1. triclinic Al3As3Ga2InP3 (space group P1): GGA-PBE (remark: doubtful: it includes the strain energy of another functional's geometry) ΔE_mix vs. P1 InGa2Al3As6 and P1 InGa2Al3P6 7.656 meV atom⁻¹